First-principles data

Compound  System  Functional  Electron affinity [eV]
BiSb3Se6  2D sheet  TPSS  4.94